{"compound": "AgZrHfMg", "space_group": "P4mm", "method": "r2SCAN meta-GGA", "density of states within about 0.2 eV of the Fermi level [states/eV per atom]": 0.395, "mean Fermi velocity [10⁵ m/s]": 5.008}
{"compound": "MoAs₂ (molybdenum diarsenide)", "space_group": "C2/m", "system": "(010)-oriented surface, 4.9 Å film", "method": "GAM", "density of states within about 0.2 eV of the Fermi level [states/eV per atom]": 0.670}
{"compound": "CaBi", "space_group": "P63/mmc", "system": "(10-10) surface, 16.8 Å film", "method": "r2SCAN meta-GGA", "remark": "doubtful", "density of states within about 0.2 eV of the Fermi level [states/eV per atom]": 0.280}
{"compound": "VIr5", "space_group": "Cmmm", "method": "vdW-DF2", "density of states within about 0.2 eV of the Fermi level [states/eV per atom]": 0.651}
{"compound": "Fe (iron)", "system": "(0001) film, about 8 Å thick, with In for the outermost Fe", "method": "LDA+SOC", "density of states within about 0.2 eV of the Fermi level [states/eV per atom]": 1.026, "largest spin moment on one atom [μB]": 0.700, "largest orbital moment on one atom, in size [μB]": 0.016}
{"compound": "AuSnAs", "system": "(11-20) film, about 8 Å thick (on the ordered crystal's own axes)", "method": "r2SCAN meta-GGA", "density of states within about 0.2 eV of the Fermi level [states/eV per atom]": 0.412}
{"compound": "Fe₂Ti₄As₃", "space_group": "Amm2", "method": "GGA-PBEsol", "density of states within about 0.2 eV of the Fermi level [states/eV per atom]": 0.748, "spin polarisation near the Fermi level [%]": -14.83, "shear modulus (Hill average) [GPa]": 74.12, "Young's modulus (Hill average) [GPa]": 193.8, "largest spin moment on one atom [μB]": 1.121, "Poisson's ratio (Hill average)": 0.307}
{"compound": "ZnAu₂Mn(110) slab", "space_group": "Fm-3m", "system": "6.6 Å film", "method": "r2SCAN+rVV10", "density of states within about 0.2 eV of the Fermi level [states/eV per atom]": 0.359, "spin polarisation near the Fermi level [%]": -16.61, "largest spin moment on one atom [μB]": 4.443}
{"compound": "WTl₂Cl₄Br₂(110) slab", "space_group": "C2/m", "system": "11.4 Å film", "method": "GGA-PBEsol", "density of states within about 0.2 eV of the Fermi level [states/eV per atom]": 1.115}
{"compound": "Sn₃CuAu₂(110) slab", "space_group": "Cmcm", "system": "8.3 Å film", "method": "GGA-PBEsol", "density of states within about 0.2 eV of the Fermi level [states/eV per atom]": 0.441}
{"compound": "SnPd₅", "space_group": "C2/m", "method": "rev-vdW-DF2", "density of states within about 0.2 eV of the Fermi level [states/eV per atom]": 0.757}
{"compound": "Au₃Mn(100) slab", "space_group": "I4/mmm", "system": "6.0 Å film", "method": "BEEF-vdW", "density of states within about 0.2 eV of the Fermi level [states/eV per atom]": 0.483, "largest spin moment on one atom [μB]": 4.140}
{"compound": "Pd₂Sc₃Mg", "system": "(110) film, about 12 Å thick, with Cd for the outermost Mg", "method": "GGA-PBEsol", "density of states within about 0.2 eV of the Fermi level [states/eV per atom]": 0.900}
{"compound": "Pd₄Sc₃Mg₂(0001) slab", "space_group": "P-3m1", "system": "8.7 Å film", "method": "HSE06 hybrid DFT", "density of states within about 0.2 eV of the Fermi level [states/eV per atom]": 0.555}
{"compound": "Fe2Mo", "space_group": "P63/mmc", "system": "(10-10) surface, 8.0 Å film", "method": "r2SCAN meta-GGA", "density of states within about 0.2 eV of the Fermi level [states/eV per atom]": 0.812, "spin polarisation near the Fermi level [%]": -20.22, "largest spin moment on one atom [μB]": 3.232}
{"compound": "PtSrBaSi", "system": "(11-20) film, about 11 Å thick (on the ordered crystal's own axes)", "method": "GGA-PBEsol", "density of states within about 0.2 eV of the Fermi level [states/eV per atom]": 0.815}
{"compound": "SrRuP", "space_group": "P4/nmm", "system": "(100) surface, 10.0 Å film", "method": "r2SCAN meta-GGA", "density of states within about 0.2 eV of the Fermi level [states/eV per atom]": 0.698}
{"compound": "Cu₂AgCo(11-20) slab", "space_group": "R3m", "system": "6.5 Å film", "method": "HSE06 hybrid DFT", "density of states within about 0.2 eV of the Fermi level [states/eV per atom]": 0.253, "spin polarisation near the Fermi level [%]": -9.44, "largest spin moment on one atom [μB]": 2.072}
{"compound": "Nb₄GeSe₈", "space_group": "C2/m", "system": "sheet, 2 layers", "method": "rVV10", "density of states within about 0.2 eV of the Fermi level [states/eV per atom]": 0.596}
{"compound": "Zn₄Sc₅La(101) slab", "space_group": "P4/mmm", "system": "13.1 Å film", "method": "DFT-LDA", "density of states within about 0.2 eV of the Fermi level [states/eV per atom]": 1.251}
{"compound": "NiMoTiHf", "system": "(110) film, about 9 Å thick, with Pt for the outermost Ni", "method": "HISS", "density of states within about 0.2 eV of the Fermi level [states/eV per atom]": 0.494}
{"compound": "Zr₈CN₂(001) slab", "space_group": "C2/m", "system": "4.9 Å film", "method": "HSE06 hybrid DFT", "density of states within about 0.2 eV of the Fermi level [states/eV per atom]": 0.729}
{"compound": "Ag₄PdCa₅(110) slab", "space_group": "P4/mmm", "system": "10.2 Å film", "method": "GGA-PBEsol", "density of states within about 0.2 eV of the Fermi level [states/eV per atom]": 0.573}
{"compound": "Sn₃Se₄(001) slab", "space_group": "C2/m", "system": "18.6 Å film", "method": "r2SCAN+rVV10", "density of states within about 0.2 eV of the Fermi level [states/eV per atom]": 0.362}
{"compound": "In₃Rh₇", "space_group": "C2/m", "method": "r2SCAN meta-GGA", "density of states within about 0.2 eV of the Fermi level [states/eV per atom]": 0.977}
{"compound": "Ga₃Pt₂Mg₄(110) slab", "space_group": "C2/m", "system": "8.1 Å film", "method": "GGA-PBEsol", "density of states within about 0.2 eV of the Fermi level [states/eV per atom]": 0.488}
{"compound": "Al₆Au₂Pd(001) slab", "space_group": "Immm", "system": "6.3 Å film", "method": "optB86b-vdW", "remark": "doubtful", "density of states within about 0.2 eV of the Fermi level [states/eV per atom]": 0.449}
{"compound": "BiNi₂LaAs", "space_group": "P4/nmm", "method": "WC", "remark": "doubtful", "density of states within about 0.2 eV of the Fermi level [states/eV per atom]": 0.457}
{"compound": "Ga₂ScLa(110) slab", "space_group": "Fm-3m", "system": "7.5 Å film", "method": "HISS", "density of states within about 0.2 eV of the Fermi level [states/eV per atom]": 0.842}
{"compound": "Au₆RuHf₂(001) slab", "space_group": "C2/m", "system": "12.4 Å film", "method": "GGA-PBEsol", "density of states within about 0.2 eV of the Fermi level [states/eV per atom]": 0.353}
{"compound": "HfSc₃C₂S₂(11-20) slab", "space_group": "P3m1", "system": "5.1 Å film", "method": "r2SCAN meta-GGA", "remark": "doubtful", "density of states within about 0.2 eV of the Fermi level [states/eV per atom]": 0.409}
{"compound": "PtB (platinum monoboride)", "space_group": "I4/mmm", "system": "(100)-oriented surface, 5.7 Å film", "method": "GGA-PBEsol", "remark": "doubtful", "density of states within about 0.2 eV of the Fermi level [states/eV per atom]": 0.258}